Calculated properties

Calculations on Li_Zn in K3NaZn12O14 (Pm) with derived from HSE06, and from the study of a defect (r²SCAN+rVV10, against HSE06's band edges, with one trapped carrier's self-interaction removed) yield a distance of the dopant's acceptor level from the nearer band edge of 0.56 eV.
Calculations on B_Si in BaSiN2 (Cmce) with derived from HSE06, and from the study of a defect (r²SCAN, against HSE06's band edges) yield a distance of the dopant's acceptor level from the nearer band edge of 0.85 eV.
Calculations on Li_Zn in Rb12Zn17SnS24 (C2) with derived from HSE06, and from the study of a defect (r²SCAN, against HSE06's band edges, with one trapped carrier's self-interaction removed) yield a distance of the dopant's acceptor level from the nearer band edge of 1.23 eV.
Calculations on Na_Cd in PbCd3Si2O9 (P2_1/c) with derived from HSE06, and from the study of a defect (r²SCAN, against HSE06's band edges, with one trapped carrier's self-interaction removed) yield a distance of the dopant's acceptor level from the nearer band edge of 1.04 eV.
Calculations on B_Si in SiS2 (I-42d) with derived from HSE06, and from the study of a defect (r²SCAN, against HSE06's band edges, with one trapped carrier's self-interaction removed) yield a distance of the dopant's acceptor level from the nearer band edge of 2.24 eV.
With derived from HSE06, and from the study of a defect (r²SCAN, against HSE06's band edges), we obtain for B_Si in BaGeSi5N8 (Cm) a distance of the dopant's acceptor level from the nearer band edge of 1.63 eV.
Calculations on Ga_Ge in Sc6Ge7Br14Cl18 (P1) with derived from HSE06, and from the study of a defect (r²SCAN+rVV10, against HSE06's band edges) yield a distance of the dopant's acceptor level from the nearer band edge of 1.51 eV.
Calculations on Be_B in YIn(BO3)2 (R-3) with derived from HSE06, and from the study of a defect (r²SCAN, against HSE06's band edges, with one trapped carrier's self-interaction removed) yield a distance of the dopant's acceptor level from the nearer band edge of 1.56 eV.
With derived from HSE06, and from the study of a defect (r²SCAN, against HSE06's band edges), we obtain for Na on Mg's site in LiMg15Al2Te18 (P-1) a distance of the dopant's acceptor level from the nearer band edge of 1.19 eV.
Calculations on Be_Al in Sr8Al12SnO24 (Pm-3m) with derived from HSE06, and from the study of a defect (r²SCAN, against HSE06's band edges, with one trapped carrier's self-interaction removed) yield a distance of the dopant's acceptor level from the nearer band edge of 0.77 eV.
With derived from HSE06, and from the study of a defect (r²SCAN, against HSE06's band edges, with one trapped carrier's self-interaction removed), we obtain for Be_B in calcite-type ScBO3 (R-3c) a distance of the dopant's acceptor level from the nearer band edge of 1.42 eV.
Calculations on Cs_Ba in Ba2MgH6 (Fm-3m) with derived from HSE06, and from the study of a defect (r²SCAN+rVV10, against HSE06's band edges) yield a distance of the dopant's acceptor level from the nearer band edge of 1.32 eV.